Computed values

According to RPBE//r2SCAN+rVV10, the reaction O-SiH2I* + H → O-SiHI* + H2 (hydrogen abstraction by a radical; following O-H* + SiH2I2 → O-SiH2I* + HI; the grafted Si is bonded to one O of the surface) on α-cristobalite SiO2(101) surface with 4.9 single silanol groups/nm² (computational cell spanning 1.63 nm^2) (remark: not checked against measurements) has a reaction energy from separated reactants to separated products of -0.86 eV, a ΔE_rxn from separated reactants to products still adsorbed on the surface of -0.84 eV and a desorption energy E_des of the gaseous product of -0.02 eV.

At the rev-vdW-DF2 level, the reaction CH2* + O* → CH* + OH* on the Rh(111) surface (remark: not checked against measurements) shows a reaction energy for separately adsorbed reactants and products of -0.30 eV.

According to RPBE//rev-vdW-DF2, the dissociation of adsorbed CH2NH2 into adsorbed CHNH2 and H on W(110) (remark: not checked against measurements) has a reaction energy for separately adsorbed reactants and products of -0.39 eV.

According to rev-vdW-DF2, the reaction CH3CHO* + O* → CH2CHO* + OH* on Mo(110) (remark: not checked against measurements) has a reaction energy for separately adsorbed reactants and products of 0.60 eV.

According to optB88-vdW//rev-vdW-DF2, the reaction Ru(acac)* + O* → Ru(CH3C(O)CHC(CH2)O)* + OH* on Ru(10-15) (acac: acetylacetonate) (remark: this method puts whole depositions too far uphill) has a reaction energy for separately adsorbed reactants and products of -0.26 eV.

According to r2SCAN+rVV10//rev-vdW-DF2, the reaction AlH3Br* → AlH2Br* + H* on Al/Sc-terminated Al3Sc(111) (remark: this method puts whole depositions too far uphill) has a reaction energy for separately adsorbed reactants and products of -0.57 eV.

According to r2SCAN+rVV10, the reaction MoO2Cl2 → MoO2Cl* + Cl* at a full inhibitor layer of acetylacetone (enol) (bound by Hacac → C5H7O2* + ½ H2; 2.7 per nm²), less one molecule per cell, on Cu(111) (clean surface) (1.48 nm² periodic slab model) (remark: not checked against measurements; the inhibitors move aside, over an unknown barrier) has a reaction energy before product desorption, relative to the separated reactants of -2.33 eV.

According to RPBE//rev-vdW-DF2, splitting of Ir(CH2CHCH2)(CO)3* into co-products Ir(CH2CHCH2)(CO)2* and CO* on the (111) face of iridium (remark: this method puts whole depositions too far uphill; a bond is so stretched that an adsorbate may be little more than its pieces; a ligand is bound by another atom than usual) has a reaction energy for separately adsorbed reactants and products of -1.06 eV.